Computed values

Formula, Case, Functional, Remark, "Mean ICOHP per S–Sn bond, added S with 2 Sn neighbours [eV]", "Mean BO(S–Sn) by ICOBI, added S bonded to 2 Sn"
"initially bare rutile SnO2(110), after replacing 0.8 O per nm² by S", "periodic surface cell, 1.29 nm² in area", r²SCAN+rVV10, from a provisional projection; sensitive to the slab's thickness, -5.43, 0.80